{"compound": "amorphous Ga-Zn oxide (Ga:Zn = 2:1)", "system": "O atom (bonded to 2 Ga and 1 Zn; to 2 Ga and 2 Zn without the defect; 2.99 Å from the defect) at an O vacancy holding one H (charge +1; as H on metal; the missing O was bonded to 2 Ga and 2 Zn; nearest metals Ga at 1.7 Å, Ga at 2.2 Å, Zn at 2.5 Å, Zn at 2.5 Å and Zn at 2.9 Å)", "method": "DFT (r2SCAN)", "remark": "not checked against measurements; a learned potential made the glass; without the cell's charged background, about 0.2 eV higher per unit of positive charge; with the core hole its sign may differ", "initial-state O 1s core-level shift (CLS) from the mean O binding energy in the defect-free film [eV]": -0.25, "O 1s BE shift (initial state only, same atom, defective minus pristine) [eV]": 0.14}
{"compound": "non-crystalline Ga-Zn oxide of metal composition Ga:Zn = 5:1", "system": "O atom (bonded to 3 Ga; 3.42 Å from the defect) at an O vacancy holding one H (charge -1; as H on metal; the missing O was bonded to 3 Ga and 1 Zn; nearest metals Ga at 1.6 Å, Ga at 1.7 Å, Ga at 2.3 Å, Zn at 2.6 Å and Ga at 3.4 Å)", "method": "DFT (r2SCAN)", "remark": "not checked against measurements; a learned potential made the glass; metals trap two of the electrons; without the cell's charged background, about 0.2 eV higher per unit of positive charge; with the core hole its sign may differ", "initial-state O 1s core-level shift (CLS) from the mean O binding energy in the defect-free film [eV]": -0.20, "O 1s BE shift (initial state only, same atom, defective minus pristine) [eV]": -0.13}
{"compound": "non-crystalline In–Ga–Zn oxide with [In]:[Ga]:[Zn] = 3:2:1", "system": "O atom (bonded to 3 In and 1 Ga; to 2 In and 1 Ga without the defect; 2.78 Å from the defect) at an O vacancy holding one H (charge -1; as H on metal; the missing O was bonded to 2 In, 1 Ga and 1 Zn; nearest metals Ga at 1.6 Å, In at 2.1 Å, In at 2.2 Å, Zn at 2.9 Å and Zn at 3.0 Å)", "method": "DFT (r2SCAN)", "remark": "not checked against measurements; a learned potential made the glass; it may ionize in a larger cell; metals trap two of the electrons, and in HSE06 such forms are almost never as stable as charge +1; without the cell's charged background, about 0.2 eV higher per unit of positive charge; with the core hole its sign may differ", "initial-state O 1s core-level shift (CLS) from the mean O binding energy in the defect-free film [eV]": -0.06, "O 1s BE shift (initial state only, same atom, defective minus pristine) [eV]": -0.16}
{"compound": "non-crystalline In–Ga–Zn oxide with [In]:[Ga]:[Zn] = 2:1:3", "system": "O atom (bonded to 1 In, 1 Ga and 2 Zn; to 2 In, 1 Ga and 2 Zn without the defect; 2.93 Å from the defect) at an O vacancy (charge 0; the missing O was bonded to 2 In and 1 Zn; nearest metals Zn at 1.3 Å, In at 2.1 Å, In at 2.2 Å, Ga at 2.9 Å and Ga at 3.0 Å)", "method": "DFT (r2SCAN)", "remark": "not checked against measurements; a learned potential made the glass; with the core hole its sign may differ", "initial-state O 1s core-level shift (CLS) from the mean O binding energy in the defect-free film [eV]": 0.10, "O 1s BE shift (initial state only, same atom, defective minus pristine) [eV]": -0.10}